According to HISS, a substitutional S on the site of a threefold N with three Ga neighbours, near an interface of Si₃N₄ on polar GaN (1.0 Å into the GaN from interface 2, the N face, (000-1), of GaN against Si3N4) (remark: one site in one model; shallow levels aren't counted; the carrier is trapped on other atoms nearby) has a stable charge state at the VBM of GaN of 1 e and a q (EF at GaN CBM) of 0.00 e.